{"compound": "Mg2RhSi", "space_group": "P63/mmc", "system": "(11-20) face, 10.4 Å film", "method": "r2SCAN+rVV10", "calculated band gap [eV]": 0.00}
{"compound": "CoFeNiPt", "space_group": "I-4m2", "system": "(100) face, 5.5 Å film", "method": "MS-B86bl", "work function Φ [eV]": 4.65}
{"compound": "Br2NbSe2", "space_group": "C2/m", "system": "Te_Se center (site 1 of 2), 1 in 20", "method": "r2SCAN+D3(BJ)", "lattice parameter a [angstrom]": 6.671, "lattice parameter b [angstrom]": 11.72, "unit-cell parameter c [angstrom]": 7.158, "average distance from the impurity site to its closest neighbour [angstrom]": 2.457, "change in average atomic volume [%]": 0.828}
{"compound": "BiGa8Se7", "space_group": "P-3m1", "system": "middle pair", "method": "r2SCAN+D3(BJ)", "remark": "doubtful: the cell, or its vacuum, may be too small for this result", "pair association energy (negative favors association) [eV]": -0.162}
{"compound": "CHf2N4", "space_group": "P-3m1", "system": "(10-11) face, 5.7 Å film", "method": "vdW-DF-C09", "valence band maximum below the vacuum level [eV]": 5.65}
{"compound": "AsGaMg", "space_group": "C2", "system": "(100) face, 3.7 Å film", "method": "LDA", "remark": "doubtful: it includes the strain energy of another functional's geometry", "surface energy per unit area [J m⁻²]": 0.63}
{"compound": "Ca3Si2SnSr3", "space_group": "P-62c", "method": "HSE06", "remark": "doubtful: it includes the strain energy of another functional's geometry", "E_mix (ref. SrCaSn and SrCaSi, both P-62m) [meV atom⁻¹]": 11.43}
{"compound": "C9Ca9Se2Te", "space_group": "P-62m", "method": "r²SCAN", "strong-absorption onset (α = 10 μm⁻¹) [eV]": 2.260, "optical reflectivity at a wavelength of 589 nm [%]": 25.75, "n(589 nm)": 3.059, "extinction coefficient k at 589 nm": 0.057, "n(193 nm)": 2.088, "extinction coefficient k at 193 nm": 1.605}
{"compound": "CI2Y2", "space_group": "P-3m1", "method": "TPSSh", "calculated largest eigenvalue gap in the neighborhood of the Fermi level [eV]": 1.000, "calculated E_gap (HOMO-LUMO) [eV]": 1.000}
{"compound": "Co2Fe5MnNi2", "space_group": "P4mm", "method": "PET-OMat-S (machine-learned potential)", "B_0 [GPa]": 119}
{"compound": "F6MoV", "space_group": "R-3", "method": "r²SCAN", "largest local magnetic moment (spin contribution) [μB]": 1.925}
{"compound": "Cs2F6Pb", "space_group": "P-3m1", "system": "(10-10) face, 11.1 Å film", "method": "HSE06", "calculated band gap [eV]": 5.98}
{"compound": "Ge12Si3Sn", "space_group": "P3m1", "system": "neutral V_Si center (site 3 of 3), 64-atom cell, from the pure elements", "method": "PBEsol", "remark": "doubtful", "formation enthalpy [eV]": 1.88}
{"compound": "AuBi", "space_group": "Fm-3m", "system": "(110) surface, 6.2 Å film", "method": "HISS+SOC", "remark": "doubtful: it includes the strain energy of another functional's geometry", "surface energy per unit area [J m⁻²]": 0.43}
{"compound": "La3NiCu3", "space_group": "C2/m", "system": "(001) surface, 14.5 Å film", "method": "r²SCAN", "electronic density of states near the Fermi level (within about 0.2 eV) [states/eV per atom]": 0.760}
{"compound": "LaAu2GaSi", "space_group": "P4/nmm", "system": "(100) surface, 6.5 Å film", "method": "PBEsol", "remark": "doubtful", "electronic density of states near the Fermi level (within about 0.2 eV) [states/eV per atom]": 0.518}
{"compound": "CGaHfTa", "space_group": "P-3m1", "method": "HSE12s", "electronic density of states near the Fermi level (within about 0.2 eV) [states/eV per atom]": 0.244}
{"compound": "GeRu2SiY", "space_group": "I4mm", "system": "(100) face, 8.3 Å film", "method": "optB88-vdW", "work function Φ [eV]": 4.59}
{"compound": "V4CuTe8", "space_group": "F-43m", "system": "(001) surface, 10.7 Å film", "method": "PBEsol", "calculated band gap [eV]": 0.00}
{"compound": "AsBiIr2S2", "space_group": "P21", "method": "MN15", "calculated band gap [eV]": 3.40}
{"compound": "D022 VPd3", "space_group": "I4/mmm", "system": "(100) surface, 7.6 Å film", "method": "PBEsol", "remark": "not the ground state", "work function Φ [eV]": 4.83}
{"compound": "Cl7Nb3Te", "space_group": "P-3m1", "system": "2D form, 2 layers", "method": "r2SCAN+D3(BJ)", "orientationally averaged effective hole mass (harmonic average) [mₑ]": 2.774}
{"compound": "CuLa3S7Si", "space_group": "P63", "system": "Te_S center (site 2 of 3), 1 in 14", "method": "r2SCAN+D3(BJ)-ATM", "remark": "doubtful: it includes the strain energy of another functional's geometry", "energy of substitution [eV]": 1.80}
{"compound": "IrRh3", "space_group": "Pmmm", "system": "(110) surface, 4.4 Å film", "method": "LDA", "work function Φ [eV]": 5.55}
{"compound": "GaAlSe3", "space_group": "Cmc21", "method": "PET-OMAD-S+D3(BJ) (machine-learned potential)", "B_0 [GPa]": 46}
{"compound": "Rh5Si2Ge", "space_group": "Pbam", "method": "r²SCAN", "Ge–neighbour distance averaged over the 6 closest atoms [angstrom]": 2.426}
{"compound": "CdMgS2", "system": "(010) slab, about 13 Å thick", "method": "HSE06", "electron affinity (EA) [eV]": 3.60}
{"compound": "F6InSbV", "space_group": "P3", "system": "neutral v_F center (2-fold site), 27-atom cell, from the pure elements", "method": "vdW-DF", "remark": "doubtful: it includes the strain energy of another functional's geometry", "formation enthalpy [eV]": 3.61}
{"compound": "Br6Mn2Pb", "space_group": "C2/m", "system": "2D form, 2 layers", "method": "rVV10", "net spin moment [Bohr magnetons per atom]": 1.11}
{"compound": "CuMgPd2", "space_group": "P4/mmm", "system": "Co_Pd center, 1 in 16", "method": "r²SCAN", "electronic density of states near the Fermi level (within about 0.4 eV) [states/eV per atom]": 0.310, "spin polarization near E_F [%]": -8.24, "net μ_spin per cell [μB]": 1.95, "largest local magnetic moment (spin contribution) [μB]": 1.953}
{"compound": "Ag3GaSn4Sr2", "space_group": "P-4m2", "method": "PBEsol", "remark": "doubtful", "electronic density of states near the Fermi level (within about 0.4 eV) [states/eV per atom]": 0.284}
{"compound": "NbSbSi", "space_group": "P4/nmm", "system": "(101) face, 6.6 Å film", "method": "r²SCAN", "electronic density of states near the Fermi level (within about 0.2 eV) [states/eV per atom]": 0.783}